rev-vdW-DF2 run on ZnCl2 in R-3m, no. 166 finished: formation energy from the elements = -1.25 eV per atom [lab value: ZnCl2 (tetragonal): formation enthalpy = -415.1 kJ/mol (298 K)]
r2SCAN meta-GGA run on HfPd2 in I4/mmm, no. 139 finished: formation energy from the elements = -0.83 eV per atom
r2SCAN meta-GGA run on La3Ta2N6 in I4/mmm, no. 139 finished: formation energy from the elements = -1.64 eV per atom
DFT (PBE) run on NiRhGa3 in P3m1 finished: formation energy from the elements = -0.46 eV per atom
r2SCAN+rVV10 run on Cs2ZnCl4 in P2_1/m, no. 11 finished: formation energy from the elements = -2.03 eV per atom [lab value: Cs2ZnCl4 (Pnma): formation enthalpy = -1.9847 eV/atom (298.2 K, solution calorimetry)]
r2SCAN meta-GGA run on Mn7Hg2Al10 in P4/nmm, no. 129 finished: formation energy from the elements = -0.23 eV per atom
DFT (PBE) run on Ni3Be in Pm-3m, no. 221, treated as non-magnetic finished: formation energy from the elements = -0.15 eV per atom
r2SCAN+rVV10 run on ScO(OH) in Pmn21 finished: formation energy from the elements = -2.85 eV per atom [lab value: ScO(OH) (orthorhombic): formation enthalpy = -1093.3 kJ/mol (298 K)]
r2SCAN meta-GGA run on BeGa2O4 in Fd-3m, no. 227 finished: formation energy from the elements = -2.24 eV per atom
r2SCAN+rVV10 run on BaIn2As2 in P6_3/mmc, no. 194 finished: formation energy from the elements = -0.80 eV per atom
r2SCAN meta-GGA run on ThPb in Fm-3m, no. 225 finished: formation energy from the elements = -0.48 eV per atom
r2SCAN+rVV10 run on CeZr3Sb in P4/nmm, no. 129 finished: formation energy from the elements = -0.53 eV per atom
r2SCAN meta-GGA run on ScMg2 in P6_3/mmc, no. 194 finished: formation energy from the elements = 0.01 eV per atom
r2SCAN+rVV10 run on InOF in Pbcm, no. 57 finished: formation energy from the elements = -2.32 eV per atom
r2SCAN meta-GGA run on ScCuGe2 in P4/nmm finished: formation energy from the elements = -0.45 eV per atom
r2SCAN+rVV10 run on PtPb2 in I4/mcm, no. 140 finished: formation energy from the elements = -0.17 eV per atom
r2SCAN meta-GGA run on Pd3Ga4 in R-3m, no. 166 finished: formation energy from the elements = -0.52 eV per atom
r2SCAN+rVV10 run on ScAlCO in R-3m, no. 166 finished: formation energy from the elements = -1.95 eV per atom
r2SCAN+rVV10 run on TiSiSe in P4/nmm finished: formation energy from the elements = -0.97 eV per atom
r2SCAN+D4 run on UWO6 in Amm2 finished: formation energy from the elements = -2.75 eV per atom
r2SCAN+rVV10 run on Ce4B3C4 in P2/m, no. 10 finished: formation energy from the elements = -0.51 eV per atom
DFT (PBEsol) run on LaNdPt2CdSnGe2 in Immm finished: formation energy from the elements = -0.88 eV per atom
r2SCAN meta-GGA run on ZrVAs in I4/mmm, no. 139 finished: formation energy from the elements = -0.98 eV per atom
r2SCAN meta-GGA run on CuNiF4 in Cmmm, no. 65 finished: formation energy from the elements = -2.01 eV per atom